Ga₂AsSb [P3m1] by optB86b-vdW (remark: doubtful: it includes the strain energy of another functional's geometry) -> heat of formation -0.2 eV/atom
CdZnSSe [Pmm2], neutral Zn-on-Cd antisite, 32-atom supercell at +0.75% (100) epitaxial strain ({100} in tetragonal indexing), pure-element chemical potentials by revPBE+D3(BJ) (remark: doubtful: it includes the strain energy of another functional's geometry) -> formation energy -0.3 eV
In₃GaAs₂Sb₂ [Pm] by optB88-vdW -> electronic DOS in a window of about ±0.4 eV centered on the Fermi energy 0.398 states/eV per atom
Sb₄Se₃Te₃ [C2/m] by MACE-MPA-0 (machine-learned potential) -> heat of formation -0.2 eV/atom
In₂SbAs [Cm], (010) surface plane, 13.4 Å thick film by PBEsol -> surface formation energy 0.5 J/m²
Al₅PAs₄ [I4̄] by r2SCAN (remark: doubtful: it includes the strain energy of another functional's geometry) -> heat of formation -0.7 eV/atom
SnGeO₄ [Cmmm], (010) surface plane, 10.0 Å thick film by rigid-ion Morse (force field) -> surface formation energy 1.9 J/m²
MoAsF [R3m], sheet, 1 layer by PBE+D3(BJ) -> cleavage energy E_cl 0.4 J/m²
Mg₅ZnSi₂O₁₀ [C2/m] by PBE -> effective mass of electrons 0.37 m_0
NbMo [Cmmm] by PBE -> electronic DOS in a window of about ±0.2 eV centered on the Fermi energy 0.603 states/eV per atom, mean carrier speed at the Fermi energy 7.932 10⁵ m/s
Ag2ZnSiS4 [Pc] by r2SCAN -> heat of formation -0.6 eV/atom
orthorhombic silver(I) selenide, (100) surface plane, 9.0 Å thick film by LDA -> E_vac − E_VBM 5.5 eV
W₂Mo [P3̄m1], neutral W-on-Mo antisite, cell size N_atoms = 27 by LDA -> electronic DOS in a window of about ±0.4 eV centered on the Fermi energy 0.523 states/eV per atom
NaNO₂ (sodium nitrite) [Imm2], (100) surface plane, 3.5 Å thick film by HSE06@PBE -> E_vac − E_VBM 7.1 eV
Li₂VO₂F (lithium vanadium oxyfluoride) [C2/m], (110) surface plane, 7.9 Å thick film by HSE06 -> conduction band minimum below the vacuum level 2.0 eV
Hg2SeTe [Pmc21], (110) surface, 11.6 Å film by PBE+D3(BJ) -> E_vac − E_VBM 5.1 eV